Simulation summary

Compound	Case	Theory	Remark	IR band intensity per simulation cell (electric field along the surface normal) [km/mol]
α-cristobalite SiO2(101) with a surface NH2 density of 4.9 nm⁻²	band of the Si-N stretch of NH2 bonded to Hf and Si (2 modes per cell) at the reacting site after the step N-H* + HfCl4 → N-HfCl3* + HCl, cell covering 1.6 square nanometres	r2SCAN+rVV10	not checked against measurements; one of several forms of this termination; the product may have lower forms	42